According to r2SCAN meta-GGA, monoclinic Ti5ScN4 [C2/m] has a magnetic moment of 0.00 μB/atom. At the HSE06+D3 level, monoclinic PtTeO3 [C2/m] shows a magnetic moment of 0.00 μB/atom.